Crystal, Space group, Case, Functional, Average C–N bond length over 3 bonds to the defect C [Å], Total spin magnetic moment [μB]
beta-trisilicon tetranitride, "P63/m, No. 176", "missing N atom paired with a C-for-Si substitution, Cs-symmetric defect, net charge +3", r²SCAN, 1.393, 0